* baddeleyite (ZrO2), hydrogen interstitial, net charge +1 e: DFT-r2SCAN Bader charge on a single Zr atom at 2.7 Å from the defect centre 2.67 e, Bader charge on a single O atom at 2.7 Å from the defect centre -1.30 e, q_Bader(O) for one atom 2.8 Å from the defect center (lower of 2 distinct values at this distance) -1.36 e, O QTAIM charge (single atom, 2.8 Å from the defect centre, higher-valued of 2 site types there) -1.30 e, Bader charge on a single Zr atom at 2.9 Å from the defect centre 2.66 e, Bader charge on a single O atom at 2.9 Å from the defect centre -1.36 e